1. trigonal Re<sub>6</sub>OsIr (P-3m1, No. 164): DFT (r2SCAN) formation energy from the elements -0.15 eV per atom
2. monoclinic Rb<sub>3</sub>ReO<sub>5</sub> (P2<sub>1</sub>/c, No. 14): r²SCAN0 formation energy from the elements -1.84 eV per atom